Computed values

Na<sub>5</sub>Sb in Pmmn / r²SCAN, for the best-conducting or the mean polarisation (remark: above a zero of ε1 at 0.66 eV that is too damped to count) / ħω_p of the lowest plasmon (most conductive polarisation or polarisation average): 8.55 eV
InSnS<sub>2</sub> in R-3m / r²SCAN+rVV10, for the best-conducting or the mean polarisation (remark: above a zero of ε1 at 1.00 eV that is too damped to count) / ħω_p of the lowest plasmon (most conductive polarisation or polarisation average): 7.52 eV
Ho<sub>3</sub>AsSeS in C2/m / r²SCAN+rVV10, for the best-conducting or the mean polarisation / ħω_p of the lowest plasmon (most conductive polarisation or polarisation average): 2.11 eV
AcTiO<sub>3</sub> in Pm-3m / r²SCAN, for the best-conducting or the mean polarisation / ħω_p of the lowest plasmon (most conductive polarisation or polarisation average): 2.01 eV
Rb<sub>11</sub>Ag<sub>3</sub>O<sub>5</sub> in R-3m / r²SCAN+rVV10, for the best-conducting or the mean polarisation / ħω_p of the lowest plasmon (most conductive polarisation or polarisation average): 1.82 eV
Ca<sub>3</sub>LaIr in P4/mmm, wavelength: 633, thickness: 10 / PBEsol, for the best-conducting or the mean polarisation (remark: above a zero of ε1 at 3.91 eV that is too damped to count) / ħω_p of the lowest plasmon (most conductive polarisation or polarisation average): 9.64 eV
Be12SiB6 in Pmm2, wavelength: 633, thickness: 10 / PBEsol, for the best-conducting or the mean polarisation / ħω_p of the lowest plasmon (most conductive polarisation or polarisation average): 1.99 eV
SrNiH<sub>3</sub> in P6<sub>3</sub>/mmc / r²SCAN, for the best-conducting or the mean polarisation / ħω_p of the lowest plasmon (most conductive polarisation or polarisation average): 1.73 eV
Li2MgGa in F-43m / r²SCAN, for the best-conducting or the mean polarisation / ħω_p of the lowest plasmon (most conductive polarisation or polarisation average): 1.82 eV
PbIn8O8 in Fm-3m / r²SCAN, for the best-conducting or the mean polarisation (remark: above a zero of ε1 at 0.67 eV that is too damped to count) / ħω_p of the lowest plasmon (most conductive polarisation or polarisation average): 11.60 eV
Rb<sub>2</sub>HfTe<sub>2</sub>F in P-3m1 / r²SCAN+rVV10, for the best-conducting or the mean polarisation / ħω_p of the lowest plasmon (most conductive polarisation or polarisation average): 1.24 eV
Mg<sub>3</sub>NbN<sub>3</sub>F in Pmmm / r²SCAN, for the best-conducting or the mean polarisation / ħω_p of the lowest plasmon (most conductive polarisation or polarisation average): 1.55 eV
Pd<sub>3</sub>CuZn<sub>5</sub> in C2/m / r²SCAN, for the best-conducting or the mean polarisation / ħω_p of the lowest plasmon (most conductive polarisation or polarisation average): 11.34 eV
MgSc<sub>4</sub>Ti<sub>11</sub>N<sub>17</sub> in P1, wavelength: 633, thickness: 10 / r²SCAN, for the best-conducting or the mean polarisation (remark: above a zero of ε1 at 1.73 eV that is too damped to count) / ħω_p of the lowest plasmon (most conductive polarisation or polarisation average): 12.33 eV
bismuth dioxide in P4<sub>2</sub>/mnm / r²SCAN, for the best-conducting or the mean polarisation / ħω_p of the lowest plasmon (most conductive polarisation or polarisation average): 1.54 eV
SrCa<sub>4</sub>Ir in I4/m / r²SCAN, for the best-conducting or the mean polarisation (remark: above a zero of ε1 at 4.34 eV that is too damped to count) / ħω_p of the lowest plasmon (most conductive polarisation or polarisation average): 5.71 eV
Li<sub>4</sub>Bi<sub>2</sub>O in Cmmm, wavelength: 633, thickness: 10 / r²SCAN, for the best-conducting or the mean polarisation (remark: above a zero of ε1 at 4.00 eV that is too damped to count) / ħω_p of the lowest plasmon (most conductive polarisation or polarisation average): 10.61 eV
Zr<sub>3</sub>N<sub>2</sub> in Pnma / r²SCAN, for the best-conducting or the mean polarisation (remark: above a zero of ε1 at 0.65 eV that is too damped to count) / ħω_p of the lowest plasmon (most conductive polarisation or polarisation average): 14.57 eV
Ba<sub>3</sub>La<sub>2</sub>Ge<sub>2</sub>S<sub>4</sub> in R-3m / r²SCAN+rVV10, for the best-conducting or the mean polarisation (remark: above a zero of ε1 at 1.18 eV that is too damped to count) / ħω_p of the lowest plasmon (most conductive polarisation or polarisation average): 11.90 eV
MgTi2O4 in R3m, wavelength: 555, thickness: 200 / r²SCAN, for the best-conducting or the mean polarisation (remark: above a zero of ε1 at 0.41 eV that is too damped to count) / ħω_p of the lowest plasmon (most conductive polarisation or polarisation average): 1.85 eV
fluorite-type CoSi2 in Fm-3m / r²SCAN, for the best-conducting or the mean polarisation (remark: above a zero of ε1 at 1.93 eV that is too damped to count) / ħω_p of the lowest plasmon (most conductive polarisation or polarisation average): 21.21 eV
La<sub>2</sub>RhSi<sub>3</sub> in P6/mmm / r²SCAN, for the best-conducting or the mean polarisation (remark: above a zero of ε1 at 0.70 eV that is too damped to count) / ħω_p of the lowest plasmon (most conductive polarisation or polarisation average): 14.32 eV
Hf<sub>4</sub>ZrN<sub>6</sub> in Cmcm / r²SCAN, for the best-conducting or the mean polarisation (remark: above a zero of ε1 at 2.03 eV that is too damped to count) / ħω_p of the lowest plasmon (most conductive polarisation or polarisation average): 15.16 eV
Ba3Nb3W2O15 in P4/m / r²SCAN, for the best-conducting or the mean polarisation / ħω_p of the lowest plasmon (most conductive polarisation or polarisation average): 1.86 eV